Computed values

Q: What does r²SCAN give for SrFe$_5$P$_3$ [Cmcm, orthorhombic]?
A: The formation energy per atom is -0.5 eV per atom.

Task: estimate the r²SCAN result for CaLaSi$_3$ [Cmcm, orthorhombic].
Answer: formation energy per atom -0.7 eV per atom

Task: estimate the r²SCAN result for Sr$_2$Pd$_3$GaSi$_4$ [P$\bar{4}$m2, tetragonal].
Answer: formation energy per atom -0.7 eV per atom

Q: What does r²SCAN give for Sr$_5$C$_4$S [Cm, monoclinic]?
A: The formation energy per atom is -0.5 eV per atom.

Q: What does r²SCAN+rVV10 give for protactinium tetraiodide [C2/c, monoclinic]?
A: The formation energy per atom is -1.1 eV per atom.

Q: What does r²SCAN+rVV10 give for K3La2HoTe6 [C2/m]?
A: The formation energy per atom is -1.7 eV per atom.

Q: What does r²SCAN+rVV10 give for Cs$_2$TlMgCl$_5$ [Immm, orthorhombic]?
A: The formation energy per atom is -2.0 eV per atom.

Task: estimate the r²SCAN result for LaCo$_6$Si$_6$ [P6/mmm, hexagonal].
Answer: formation energy per atom -0.3 eV per atom